MoPdTe4 in P2/m, no. 10 by r²SCAN+rVV10 => mean distance between the palladium site and the 6 closest atoms 2.728 Å